Calculated properties

| crystal | space group | system | functional | DOS near E_F (about ±0.4 eV) [states/eV per atom] |
|---|---|---|---|---|
| trigonal Pt3S2Se4 | P3m1 | neutral sulfur monovacancy (site 1 of 2), simulation box of 36 atoms | PBE+D3(BJ) | 0.256 |
| hexagonal TiWC2 | P-6m2 | neutral titanium self-interstitial, simulation box of 32 atoms | r²SCAN+SOC | 0.355 |